First-principles data

formula; symmetry; system; method; remark; result
(010) 180° DW in polar Pca21-phase Hf0.5Zr0.5O2; -; with the tetragonal pattern kept and the polar layers shifted by half a cell, cations ordered in planes that alternate along c; r²SCAN+rVV10; -; "mean Hf bond length inside a domain 2.144 Å; mean Zr bond length inside a domain 2.159 Å; mean bond distance around Hf atoms at the domain wall 2.179 Å; mean bond distance around Zr atoms at the domain wall 2.194 Å; average Hf bond length in the activated state for wall propagation 2.195 Å; average Zr bond length in the activated state for wall propagation 2.240 Å"
Sn–O bond cleavage by F⁻ in the tin silicate cluster model Sn(OH)3-OSi(OH)3 in aqueous solution; -; 3 additional explicit water molecules, 1 M etchant, pathway in which the metal first binds the incoming group; ωB97M-V/C-PCM//B3LYP-D4; "this method missed its lab check; the metal has fewer neighbors than in many solids, so may react far more easily than its film; the metal may hold too few waters; ωB97M-V's barriers on metals are below measured ones; forms with a further bridge, which can be much lower, were left out"; "Gibbs free energy barrier at 25 °C (largest rise from the reactants or any preceding minimum) 32.5 kJ/mol; log10 of the reaction rate per bond in 1/s from the Eyring equation at 25 °C with 1 M etchant 7.1"
O-site N in amorphous Ga-Zn mixed oxide ([Ga]:[Zn] = 1:5); -; oxygen position formerly bound to one gallium (1.80 Å) and two zinc atoms (1.89, 1.98 Å); HSE06 hybrid DFT; "a learned potential made the glass; not checked against measurements, and a related check on crystals missed; one site in one model"; (1+/1−) transition level above the valence band 1.66 eV
amorphous In-Ga-Zn-O (In:Ga:Zn = 2:1:2); -; "O atom (neighbours Zn at 1.97 Å (which has 3 O), Zn at 2.00 Å (4 O), Zn at 2.00 Å (5 O), In at 2.29 Å (5 O); 2.99 Å from the defect) at an O vacancy holding one H (charge +1; as H on metal; the missing O was bonded to 1 In, 1 Ga and 1 Zn; nearest metals Ga at 1.8 Å, Zn at 1.9 Å, In at 2.2 Å, In at 3.5 Å and Ga at 3.5 Å)"; r2SCAN meta-GGA; "not checked against measurements; a learned potential made the glass; without the cell's charged background, about 0.2 eV higher per unit of positive charge; with the core hole its sign may differ"; "initial-state ΔBE(O 1s) vs. the O mean in the defect-free film 0.08 eV; initial-state O 1s core-level binding energy shift relative to the same atom in the defect-free structure 0.49 eV"
amorphous HfO2 film surface with an areal OH density of 6.7/nm²; -; trichloro(propyl)silane adsorbed, 1.19 nm² supercell; HSE06-D3(BJ)//r²SCAN+rVV10; "not checked against measurements; includes a rearrangement of the surface; one patch of a glass that a learned potential made"; adsorption energy of the intact molecule, negative when bound -1.16 eV
bare (100) face of TiN; -; "reaction BuCHCH2 → C6H11* + H* (by C-H scission, with the H going to the surface's N; BuCHCH2 = 1-hexene), 1.16 nm² supercell"; optB88-vdW//r²SCAN+rVV10; not checked against measurements; ΔEr for forming the adsorbed products from the non-interacting reactants 0.14 eV
BHN(C(CH3)(NCH3))(CH3)* → Me-amd* + BH* on the Rh(111) surface; -; Me-amd: N,N'-dimethylacetamidinate; RPBE//rev-vdW-DF2; not checked against measurements; energy of reaction with all species adsorbed separately -0.02 eV
Cu_i in a-Si:H ([H] = 10 at.%); -; q = +1 e, averaged over the simulation cells; PBEsol on r²SCAN geometries; "not checked against measurements; a learned potential made the glass"; Em (10 Å, from lowest-energy site) 1.05 eV
amorphous In-Ga-Zn-O (In:Ga:Zn = 1:1:4); -; "O atom (bonded to 1 Ga and 3 Zn; 3.84 Å from the defect) at an O vacancy (charge 0; the missing O was bonded to 4 Zn; nearest metals Zn at 1.5 Å, Zn at 1.8 Å, Zn at 1.9 Å, Zn at 3.2 Å and Zn at 3.3 Å)"; HSE06 on r²SCAN geometries; "such values missed their lab check; a learned potential made the glass"; ¹⁷O quadrupole coupling C_Q (eQV_zz/h) -2.77 MHz
amorphous In-Ga-Zn-O (In:Ga:Zn = 1:3:6); -; "O atom (neighbours Ga at 1.85 Å (which has 4 O), Zn at 2.01 Å (4 O), Zn at 2.04 Å (3 O), Zn at 2.29 Å (4 O); 3.11 Å from the defect) at an O vacancy (charge 0; the missing O was bonded to 1 In and 2 Zn; nearest metals Zn at 1.6 Å, Zn at 1.7 Å, In at 1.9 Å, Zn at 3.0 Å and Zn at 3.0 Å)"; r²SCAN with a full core hole; "such values missed their lab check; a learned potential made the glass"; "ΔE_onset (O K-edge XAS, relative to the same atom without the defect) -0.26 eV; shift of the intensity-weighted mean energy of the O K-edge absorption vs. the same atom with the defect absent -0.08 eV"
an extra F atom in amorphous Ru50Ta50; -; mean over cells; r²SCAN on a learned potential's geometries; a learned potential made the glass; mean hop length along the easiest endless path 1.7 Å
first transition state in the aqueous oxidation of the Si-Si bond of Si(SiH3)2(OH)-SiH3 (a cluster model of silicon) by HO2⁻; -; "4 further explicit waters, etchant at 1 mol/L, multistep oxidation; at this point: Si-O forms"; ωB97M-V/SMD//B3LYP-D4; -; "bond order (Wiberg) of the Si–Si linkage to the departing fragment 0.93; charge of the central Si in Knizia's intrinsic atomic orbital scheme 0.61 e; IAO charge on the leaving Si 0.33 e; Wiberg bond index of the forming Si–O bond 0.17"
the Σ7 (321)[-111] symmetric tilt grain boundary in diamond-cubic Si; -; -; DFT (PBEsol); not checked against measurements; GB energy 0.621 J/m2
CaPd2P2 (calcium palladium phosphide); No. 139; (110) single crystal, in-plane transport perpendicular to [1-11], fully diffuse surface scattering (p = 0); r²SCAN + a Boltzmann size-effect model; "not checked against measurements; its bulk resistivity comes from a calculation that missed its lab check"; "resistivity of a 5 nm wide square wire at 295 K 59.2 μΩ·cm; resistivity of a 10 nm wide square wire at 295 K 42.3 μΩ·cm; resistivity of a 20 nm wide square wire at 295 K 33.8 μΩ·cm"
hydroxylated β-Ga2O3(010) with 5.8 terminal and 5.8 bridging OH/nm²; -; reaction O-H* + AlMe2(OiPr) → O-AlMe(OiPr)* + CH4 (first ligand exchange), 1.37 nm² surface cell; rev-vdW-DF2//r²SCAN+rVV10; r2SCAN+rVV10 missed its lab check on barriers; "energy barrier measured from the adsorbed state 0.63 eV; ETS relative to separated reactants -1.24 eV; reverse barrier from the adsorbed products 2.12 eV"
α-quartz silica; -; H interstitial complexed with the H interstitial, charge -1, spin 1/2, about C2 symmetry, nucleus: O with 2 Si at 1.61 Å, 3.07 Å from the atom with the most spin, mean of 2 alike; HSE06 hybrid DFT; this charge is never the stable one; "¹⁷O principal hyperfine coupling constant (smallest in magnitude) -0.62 MHz; principal component of A(¹⁷O) with the second-largest magnitude -0.64 MHz; ¹⁷O A-tensor eigenvalue of largest magnitude -2.49 MHz; core-polarisation term of the isotropic ¹⁷O HFCC 0.32 MHz"